When the gas-phase dissociative electron attachment e⁻ + Hf(OMe)2 → Hf(OMe) + OCH3⁻ is calculated with r2SCAN-D4//ωB97X-D3(BJ) (remark: not checked against measurements), the 0 K thermochemical threshold energy is 3.43 eV. We ran TASK on β-brass (CuZn) (Pm-3m) (remark: not checked against measurements) and found that its ρ₀λ figure of merit in the constant-mean-free-path approximation is 7.15 ×10⁻¹⁶ Ω m².